We ran r2SCAN on Ta$_2$Pd (P4/nmm, No. 129) and found that its reflectivity at 450 nm is 55 %, its reflectivity at 550 nm is 56 %, its reflectivity at 633 nm is 56 % and its reflectivity at 650 nm is 56 %.
When HfPoSe$_4$ (P2/m, No. 10) is calculated with r²SCAN+rVV10 shifted to the HSE06 gap, the long-wavelength refractive index is 3.49, the ε$_∞$ is 12.2, the refractive index at 589 nm is 4.76, the birefringence in the long-wavelength limit is 0.722, the birefringence value (Δn) at λ = 589 nm is 1.801 and the direct-transition absorption onset at α = 1 × 10⁴ cm⁻¹ is 1.96 eV.
We ran r2SCAN on LaMgIrGe$_2$ (I$\bar{4}$m2, No. 119) and found that its Ge 4s electron count per atom (filled states) is 1.4, its normalized first moment of the occupied Ge 4s projected density of states about E$_F$ is -8.96 eV, its Ge 4p electron count per atom (filled states) is 3.2 and its normalized first moment of the occupied Ge 4p projected density of states about E$_F$ is -3.03 eV.
When LiFeInF$_6$ (P4$_2$nm, No. 102) is calculated with r²SCAN+U, the shortest Fe–F bond length is 2.02 angstrom, the shortest Li–F bond length is 2.02 angstrom and the shortest In–F bond length is 2.07 angstrom.
We ran HSE06 on KZnPO$_4$ (potassium zinc orthophosphate) (Pna2$_1$, No. 33) and found that its computed minimum direct band gap is 6.06 eV and its computed E$_g$^SOC is 6.04 eV.
We ran r2SCAN on NaAl(SO$_4$)$_2$ (sodium aluminium sulfate) (C2/m, No. 12) and found that its Al 3p electron count per atom (filled states) is 0.8, its DOS-weighted average of E − E$_{VBM}$ over occupied Al 3p states is -7.13 eV, its S 3p electron count per atom (filled states) is 1.2, its DOS-weighted average of E − E$_{VBM}$ over occupied S 3p states is -6.56 eV, its O 2p electron count per atom (filled states) is 4.9 and its DOS-weighted average of E − E$_{VBM}$ over occupied O 2p states is -3.20 eV.
We ran r2SCAN on CaC$_2$O$_4$ (calcium ethanedioate) (C2/m, No. 12) and found that its cell volume per atom is 16 Å³ per atom.
When MoAl$_3$ (Immm, No. 71) is calculated with r2SCAN, the Mo 4d partial density of states at the Fermi level per eV per Mo atom is 0.68 and the Al 3p partial density of states at the Fermi level per eV per Al atom is 0.15.
When C$_{17}$H$_{13}$ClO$_6$ (P$\bar{1}$, No. 2) is calculated with r²SCAN+rVV10, the energy above the convex hull is 214 meV atom⁻¹, the E$_{coh}$ per atom is 5.21 eV/atom and the density ρ is 1.71 g/cc.
When LiSbAt$_4$ (C2/m, No. 12) is calculated with r²SCAN shifted to the HSE06 gap+SOC, the long-wavelength refractive index is 3.35, the ε$_∞$ is 11.2, the refractive index at 589 nm is 3.63, the birefringence in the long-wavelength limit is 0.410, the birefringence value (Δn) at λ = 589 nm is 0.955 and the direct-transition absorption onset at α = 1 × 10⁴ cm⁻¹ is 0.92 eV.
We ran r2SCAN on Ti5Sn2N3 (R-3m) and found that its shortest Ti–N bond length is 2.09 angstrom and its shortest Ti–Sn bond length is 2.92 angstrom.
When USnS4 (C2/m) is calculated with r²SCAN+rVV10, the cell volume per atom is 26 Å³ per atom.
We ran r2SCAN on NaScB$_2$O$_5$ (P2$_1$/c, No. 14) and found that its Sc 3d electron count per atom (filled states) is 1.1, its DOS-weighted average of E − E$_{VBM}$ over occupied Sc 3d states is -2.68 eV, its B 2p electron count per atom (filled states) is 1.1, its DOS-weighted average of E − E$_{VBM}$ over occupied B 2p states is -4.15 eV, its O 2p electron count per atom (filled states) is 5.0 and its DOS-weighted average of E − E$_{VBM}$ over occupied O 2p states is -2.39 eV.
When Ba$_4$FeTa$_{10}$O$_{30}$ (Imm2, No. 44) is calculated with r²SCAN+U, the ⟨q$_{Bader}$⟩(Ba) is 1.65 e, the ⟨q$_{Bader}$⟩(Fe) is 1.50 e, the ⟨q$_{Bader}$⟩(Ta) is 3.06 e and the ⟨q$_{Bader}$⟩(O) is -1.29 e.
When PrNdNb$_2$O$_8$ (I$\bar{4}$, No. 82) is calculated with r2SCAN, the electron effective mass m* is 2.70 m_0.
When EuHg$_5$ (Cmmm, No. 65) is calculated with r2SCAN, the absolute value of the spin moment μ$_S$ at the Eu site (SOC included) is 6.84 μ_B.
We ran r2SCAN on Ag$_3$Zn$_8$ (C2/m, No. 12) and found that its ħω_p (intraband, unscreened) is 7.86 eV, its lowest principal unscreened plasma frequency is 6.72 eV, its lowest volume plasmon energy E$_p$ is 10.97 eV, its −Re(ε)/Im(ε) at a wavelength of 633 nm is 1.1, its total solar absorptance of an opaque surface is 19 % and its visible light transmittance of a 10 nm film is 17 %.
When Y2Au3Ga2 (C2/m) is calculated with r2SCAN, the B$_0$ is 103 GPa.
Experimentally, CdS (P63mc) has a refractive index of 2.5 (at 589.3 nm, in the basal plane) and a refractive index of 2.511 (hexagonal, at 600 nm, along c). When greenockite (cadmium(II) sulfide) is calculated with r²SCAN+rVV10 shifted to the HSE06 gap, the refractive index at 589 nm (E ⊥ c) is 2.47 and the refractive index along the c axis at 589 nm is 2.48.
We ran r2SCAN on L12 Ni$_3$Pd and found that its stiffness coefficient c$_{11}$ is 287 GPa, its stiffness coefficient c$_{12}$ is 165 GPa and its stiffness coefficient c$_{44}$ is 113 GPa.
We ran r²SCAN+rVV10 on PdSn$_4$As$_2$ (C2/m, No. 12) and found that its cell volume per atom is 25 Å³ per atom.
When ZnAl$_4$O$_7$ (C2/c, No. 15) is calculated with r2SCAN, the G is 51.4 GPa, the tensile modulus is 138 GPa, the Poisson ratio (ν) is 0.34, the density ρ is 3.48 g/cc, the bulk modulus −V(∂P/∂V) is 141 GPa and the universal elastic anisotropy index is 2.4.
We ran r2SCAN on HfVB$_3$ (Cmcm, No. 63) and found that its formation energy per atom is -0.9 eV/atom.
When YTiNi$_2$ (P4/mmm, No. 123) is calculated with r2SCAN, the V$_{zz}$(Ni) is -5.30 ×10²¹ V/m², the (V$_{xx}$ − V$_{yy}$)/V$_{zz}$ at the Ni site is 0.00, the size of the Ni NMR quadrupolar coupling C$_Q$ is 20.8 MHz and the maximum nickel nuclear quadrupole resonance (NQR) frequency is 10.4 MHz.